{"formula": "rutile TiO2 with 2 Al for Ti and 1 O vacancy in 8 formula units", "case": "lowest arrangement found, (110) film at +2% biaxial strain, space group Cm", "xc": "r2SCAN+rVV10", "remark": "not checked against measurements", "O weight at the valence band maximum (VBM)": 0.98, "Ti contribution to the conduction band minimum": 0.91, "O contribution to the conduction band minimum": 0.08}
{"formula": "rutile TiO2 with 2 Dy for Ti and 1 O vacancy in 12 formula units", "case": "lowest arrangement found, stress-free, space group P1", "xc": "r2SCAN+rVV10", "remark": "not checked against measurements; the rutile cell is partly reconstructed; the rutile cell can't hold a distortion that may lower it; 4f levels left out", "O weight at the valence band maximum (VBM)": 0.98, "Ti contribution to the conduction band minimum": 0.89, "O contribution to the conduction band minimum": 0.09}